1. rhombohedral Ti-Mo compound Ti<sub>3</sub>Mo<sub>2</sub> (R-3m), (0001) surface plane, film thickness 18.3 Å: N12 density of states N(E) averaged over approximately E<sub>F</sub> ± 0.2 eV 1.332 states/eV per atom
2. tetragonal NpFe<sub>2</sub>Si<sub>2</sub> (neptunium iron silicide) (I4/mmm), (100) surface plane, film thickness 7.8 Å: LDA (remark: doubtful) density of states N(E) averaged over approximately E<sub>F</sub> ± 0.2 eV 2.038 states/eV per atom, spin polarization near the Fermi level 71.43 %
3. tetragonal Pd<sub>7</sub>CuAs<sub>2</sub> (palladium copper arsenide) (I4/mmm), (100) surface plane, film thickness 4.0 Å: PBEsol (remark: doubtful) density of states N(E) averaged over approximately E<sub>F</sub> ± 0.2 eV 0.423 states/eV per atom
4. orthorhombic Nb-W-Mo compound NbWMo<sub>4</sub> (Cmm2), (010) surface plane, film thickness 6.7 Å: HSE06 density of states N(E) averaged over approximately E<sub>F</sub> ± 0.2 eV 0.662 states/eV per atom
5. ScInAl (P-6m2): r²SCAN density of states N(E) averaged over approximately E<sub>F</sub> ± 0.2 eV 0.392 states/eV per atom, average Fermi velocity 5.357 10⁵ m/s
6. tetragonal Mn-Al compound Mn<sub>4</sub>Al<sub>3</sub> (I4/mmm): HSE06 density of states N(E) averaged over approximately E<sub>F</sub> ± 0.2 eV 0.521 states/eV per atom
7. monoclinic TaSn<sub>2</sub>S<sub>6</sub> (tantalum tin sulfide) (C2/m), 2D sheet, 1 layer thick: HSE06+D3(BJ) density of states N(E) averaged over approximately E<sub>F</sub> ± 0.2 eV 0.144 states/eV per atom
8. rhombohedral Mg-Cu-Zn compound Mg<sub>4</sub>Cu<sub>2</sub>Zn (R-3m): r²SCAN density of states N(E) averaged over approximately E<sub>F</sub> ± 0.2 eV 0.282 states/eV per atom
9. Ca3Ir4Sn4 (I-43m), (001) surface, 8.0 Å film: r²SCAN density of states N(E) averaged over approximately E<sub>F</sub> ± 0.2 eV 0.689 states/eV per atom
10. TiTaSi (titanium tantalum silicide), thin film exposing the (100) face, thickness t ≈ 11 Å (ordered-cell indices): rev-vdW-DF2 density of states N(E) averaged over approximately E<sub>F</sub> ± 0.2 eV 0.817 states/eV per atom
11. trigonal YAlSi<sub>2</sub> (yttrium aluminum silicide) (P-3m1), (10-11) surface plane, film thickness 6.7 Å: PBEsol density of states N(E) averaged over approximately E<sub>F</sub> ± 0.2 eV 0.677 states/eV per atom
12. tetragonal Sr-Sc-Pt-Zn compound SrScPt<sub>2</sub>Zn (I-4m2), (100) surface plane, film thickness 4.2 Å: PBEsol (remark: doubtful) density of states N(E) averaged over approximately E<sub>F</sub> ± 0.2 eV 0.792 states/eV per atom